Calculated properties

With r²SCAN, we obtain for Co5 Mn2 P1 in P4/mmm a calculated VBM–CBM gap of 0.00 eV.